DFT results

formula; space group; system; method; remark; result
Lu2H3Br2; R-3m; -; r2SCAN+rVV10; -; net moment 0.00 μB per atom
ScHfN2; I41/amd; -; r2SCAN, for the best-conducting or the mean polarisation; -; energy of the lowest plasmon for the best-conducting or the mean polarisation 2.53 eV
costibite (CoSbS); -; -; DFT-PBE; -; net moment 0.00 μB per atom
PbAsTe; P-3m1; -; vdW-DF3-opt2; -; volume 30.2 Å³ per atom
Ti2B2O; P-6m2; compare: mixture; RPBE against the same mixture; -; energy in RPBE above the mixture of its competing phases 59 meV per atom
RbCuZnI6; P2; -; r2SCAN+rVV10 with independent particles and HSE06's gap; -; "electronic permittivity by independent particles 6.51; limiting solar efficiency of a film 500 nm thick 27.6 %"
CaTaN2; P63/mmc; -; r2SCAN, from the optical spectrum; -; plasma energy of the free electrons 5.20 eV
Zr3Pt3Sb4; I-43d; -; DFT (r2SCAN); -; "density 10.61 g/cm³; energy above competing phases 64 meV/atom; cohesive energy 5.34 eV/atom"
TaVC2; P63/mmc; -; DFT (r2SCAN); -; energy of formation -0.57 eV per atom
PaGeSb; P4/nmm; -; r2SCAN, from the Fermi surface; -; mean plasma frequency 3.48 eV
RbNaAsH; P3m1; -; GW (G0W0 from r2SCAN); -; computed band gap 2.22 eV
ScZrBeAl3; R-3m; -; DFT (r2SCAN); the magnetic order is undecided; "largest atomic moment 0.08 μB; magnetisation 0.03 T; size of the spin polarisation at Fermi level 14 %; lead of parallel spins over the best other order 0.0 meV per magnetic atom"